Crystal; Case; Method; Remark; E_seg at the most stable segregation site, relative to a substitutional site in bulk TiSi2 (negative if bound) [eV]
Mn_Ti at the (011) twin boundary in C54 TiSi2; Γ = 1/1.13 atoms/nm², orthorhombic axes labelled so that a < b < c; r2SCAN; not checked against measurements; 0.03